First-principles data

Within r²SCAN, an O atom (bonded to 2 Ga and 1 Zn; 3.85 Å from the defect) at an O vacancy (charge +2; the missing O was bonded to 1 Ga and 2 Zn; nearest metals Ga at 2.0 Å, Ga at 3.0 Å, Zn at 3.0 Å, Zn at 3.0 Å and Ga at 3.1 Å) in amorphous InGaZnO4 (cooled at 270 K/ps) (remark: such values missed their lab check; a learned potential made the glass; includes a lasting rearrangement of the glass) is found to have a ¹⁷O quadrupolar coupling constant C_Q of 5.52 MHz and a quadrupolar asymmetry parameter ηQ of 0.62.